Computed values

* α-quartz GeO$_2$, (F$_{O}$–V$_{O}$) defect complex, charge 0, spin 1/2, about C1 symmetry, nucleus: Ge with 3 O at 1.78 to 1.79 Å, with the most spin: r2SCAN on HSE06 geometries (remark: this charge is never the stable one) germanium-73 quadrupole coupling constant (QCC) 25.9 MHz, N↑ − N↓ in the atom's Voronoi cell 0.308 electrons